compound & system & method & remark & result \\
\hline
cubic diamond (C) & Ag$_\text{C}$ & r2SCAN meta-GGA & - & nearest-neighbor Ag-C distance (charge state 0) 1.88 Å; off-center displacement of Ag (charge state 0) 0.01 Å; nearest-neighbor Ag-C distance (charge state -1) 1.87 Å; off-center displacement of Ag (charge state -1) 0.09 Å; nearest-neighbor Ag-C distance (charge state -2) 1.89 Å; off-center displacement of Ag (charge state -2) 0.04 Å \\
3C-SiC & Ag$_\text{i}$ & HSE06 hybrid DFT & this charge state isn't settled & nearest-neighbor Ag-C distance (charge state +2) 1.98 Å \\